formula, space group, functional, maximum polar LO phonon wavenumber [cm⁻¹]
lanthanum scandium oxide (La3Sc5O12), #230, r²SCAN, 701
natisite-type Na2TiGeO5, -, r²SCAN, 927
alpha-Ni2P2O7, P21/c, r2SCAN+U and HSE06, 1248
Y2SeS2, #71, r2SCAN and r2SCAN+rVV10, 372
Ga3AlN4, Pm, r²SCAN, 798
cesium silver bromide (CsAgBr2), #63, r2SCAN and r2SCAN+rVV10, 159
half-Heusler ScNiSb, F-43m, r²SCAN, 265
hafnium tin sulfide (HfSnS3), #62, r2SCAN and r2SCAN+rVV10, 337